Computed values

| Compound | System | Functional | Remark | Result |
|---|---|---|---|---|
| Si(100)-(2×1):H with one H on each dimer atom | etch step (*Si)2(*SiH)GeF + HF(g) → (*Si)2GeF2 + *SiH2 (HF breaking the Ge-Si dimer bond; Ge in place of the reacting Si atom), cell area 1.18 nm² | rev-vdW-DF2//r2SCAN+rVV10 | not checked against measurements | ΔE_ads before reaction (negative if bound) -0.43 eV; ΔE from the separated reactants to the product -0.61 eV |
| amorphous SiO2 with 4.1 OH per nm² | etch step (*O)3SiF + CH3F(g) → (*O)2SiF2 + *OCH3 (CH3F breaking the Si-O back bond), at the Si that starts bonded to F at 1.58, O at 1.60, O at 1.61 and O at 1.63 Å, whose 1.63 Å bond breaks, 1.45 nm² cell | rev-vdW-DF2//r2SCAN+rVV10 | not checked against measurements; one patch of a glass that a learned potential made; one site of one small amorphous model; the reference surface relaxed to a lower form; the surface is metastable, as it has a lower form | ΔE_ads prior to reaction (< 0 when bound) -0.36 eV; reaction energy ΔEr (product relative to isolated reactants) -1.41 eV |